DFT results

At the HSE06 level, a (100)-oriented surface of ZrNi2Al5 (I4/mmm, #139) (film 4.0 angstroms in thickness) (remark: doubtful: it includes the strain energy of another functional's geometry) shows an E_surf of 1.9 J/m^2. At the HISS level, a (001)-oriented surface of K2TlCl3 (Immm, #71) (film 20.0 angstroms in thickness) (remark: doubtful: it includes the strain energy of another functional's geometry) shows an E_surf of 0.3 J/m^2. According to r2SCAN, a (10-11)-oriented surface of Li2CaAg2P2 (R-3m, #166) (film 3.6 angstroms in thickness) has an E_surf of 1.1 J/m^2. According to PBEsol, the (010) surface of Y3Pt2Ni (P21/m) (8.7 Å film) has an E_surf of 1.5 J/m^2. According to r2SCAN, a (110)-oriented surface of La2Ni (C2/m, #12) (film 10.5 angstroms in thickness) has an E_surf of 0.8 J/m^2. According to PBEsol, a (100)-oriented surface of TbIr2Ge2 (P4/nmm, #129) (film 6.3 angstroms in thickness) has an E_surf of 1.6 J/m^2. According to vdW-DF2, a (11-20)-oriented surface of Si4CGe3 (P3m1, #156) (film 9.2 angstroms in thickness) (remark: doubtful: it includes the strain energy of another functional's geometry) has an E_surf of 0.3 J/m^2. According to PBEsol, a (11-20)-oriented surface of NaGeP (P6_3mc, #186) (film 5.4 angstroms in thickness) has an E_surf of 0.5 J/m^2.